At the r2SCAN+rVV10//rev-vdW-DF2 level, COOH(a) → CO(a) + OH(a) on the ruthenium (10-11) surface (remark: not checked against measurements) shows a reaction energy (each species adsorbed separately) of -1.09 eV.

According to rev-vdW-DF2, the surface reaction Si2H6(ads) → 2 SiH3(ads) on Mo(110) with (CH3)3CN preadsorbed at a coverage of 2.9 nm⁻² (periodic surface cell of 1.75 square nanometres) (remark: not checked against measurements; it may split as it lands; an adsorbed state may be short-lived) has a reaction energy (each species adsorbed separately) of -3.67 eV.